Computed values

DFT (r2SCAN) predicts that Zr2TiGeO8 in Cm (10 GPa) has a unit cell dimension a of 12.40 angstrom, a cell parameter along the b axis of 3.774 angstrom, a unit-cell parameter c of 6.683 angstrom, a calculated density of 4.787 g/cm³, a mean nearest-neighbour distance of 1.867 angstrom and a shortest center-to-vertex distance in the O coordination polyhedron of 1.756 angstrom.
PET-MAD-S 1.6 (machine-learned potential) gives Si5GeN8 in Cc a volume of 10.7 A^3/atom.
PET-OMAD-S (machine-learned potential) gives ZrTaSi4 in F222 a lowest ω_opt(Γ) (< 0 if imaginary) of 147.0 1/cm.
MACE-MPA-0+D3(BJ) (machine-learned potential) gives Na3TaNb2O9 in Amm2 a volume of 12.7 A^3/atom.
PET-OMat-S (machine-learned potential) predicts that Ni2Pd2GeSi3 in Pm has a volume of 14.0 A^3/atom.
DFT (PBE) gives zirconium oxide (ZrO2) in P42/nmc (under uniaxial strain of +1.5% in the [110] direction, other dimensions fixed) a theoretical energy band gap of 3.91 eV. Measurements on unstrained ZrO2 (tetragonal, P42/nmc) find a band gap of 5.8 eV.
PET-OMAD-S (machine-learned potential) gives Ga3PAs2 in I-4m2 a bulk modulus B_0 of 68 GPa.
DFT (PBE) predicts that Li2CdSiS4 in I-4 (remark: without LO-TO splitting) has a highest-frequency Γ mode without LO–TO splitting of 488 1/cm.
DFT (r2SCAN) gives LiBPbO4 in I-4 (remark: without LO-TO splitting) a highest-frequency Γ mode without LO–TO splitting of 910 1/cm.
LDA (VWN) gives SiGe in P63/mmc (remark: doubtful: it includes the strain energy of another functional's geometry) an energy relative to the I-4m2 phase of 44.99 meV atom⁻¹.
DFT (PBE) gives Zr3N2O3 in Cmcm (-1.2% biaxial strain in the (001) plane) a hole effective mass (harmonic mean over directions) of 0.765 mₑ, a ΔE vs. the undeformed cell of 4.957 meV atom⁻¹ and a mean biaxial stress (tension positive) of -4.396 GPa.
PET-OMAD-S (machine-learned potential) gives Si7C3 in R3m a lowest ω_opt(Γ) (< 0 if imaginary) of 99.97 1/cm.
DFT (PBEsol) predicts that Li2HOCl in Pnma (+2.4% biaxial strain in the (001) plane) has a ΔE vs. the undeformed cell of 1.395 meV atom⁻¹ and a mean biaxial stress (tension positive) of 0.802 GPa.
PBE+D3(BJ) predicts that NbMoSe2S2 in P3m1 (ordering with P3m1 symmetry, 20% of pairs unlike) has a near-Fermi-level density of states (DOS, window half-width ≈ 0.4 eV) of 0.403 states/eV per atom and an energy difference ΔE with respect to the P3m1 arrangement having 40% dissimilar-atom pairs of -7.594 meV atom⁻¹.
DFT (PBEsol) predicts that ZrTiS4 in P2/c (remark: without LO-TO splitting) has a highest-frequency Γ mode without LO–TO splitting of 402 1/cm.
DFT (PBE) gives chromium(VI) oxide (CrO3) in Ama2 (remark: doubtful) a conduction-band effective mass of 6.14 mₑ.
DFT (PBE) gives SrRuO2S in P4/mmm a near-Fermi-level density of states (DOS, window half-width ≈ 0.2 eV) of 0.683 states/eV per atom and a spin polarization around the Fermi energy of 16.55 %.
revTPSS gives RuCu2Al3 in Fmm2 a near-Fermi-level density of states (DOS, window half-width ≈ 0.2 eV) of 0.440 states/eV per atom.
DFT (PBEsol) gives nitratine (nitrate of soda) in R-3c (+1.5% shear deformation between [0001] and [11-20]) a mean nearest-neighbour distance of 1.484 angstrom, a shortest center-to-vertex distance in the Na coordination polyhedron of 2.387 angstrom and a distance from sodium to the furthest atom in its first coordination sphere of 2.418 angstrom.
DFT (PBE) gives Mg2AsH in P4/mmm a volume of 16.9 A^3/atom.
SevenNet-l3i5 (machine-learned potential) predicts that HgZnSe2 in P3m1 (remark: without LO-TO splitting) has a highest-frequency Γ mode without LO–TO splitting of 200 1/cm.
DFT (PBE) gives TaNb3N4 in P-6m2 (-1.6% [11-20] uniaxial strain) a near-Fermi-level density of states (DOS, window half-width ≈ 0.2 eV) of 0.191 states/eV per atom, a ΔE vs. the undeformed cell of 4.497 meV atom⁻¹ and a uniaxial stress (tension positive) of -8.382 GPa.
HSE06@PBE predicts that BaPbZr2O6 in Pmm2 (+3% biaxial strain in the (001) plane) has a theoretical lowest direct bandgap of 4.542 eV.
GLLB-SC predicts that BaSnHf2O6 in Pmm2 (+1.6% equibiaxial strain in (001)) (remark: doubtful) has a hole effective mass (harmonic mean over directions) of 1.998 mₑ.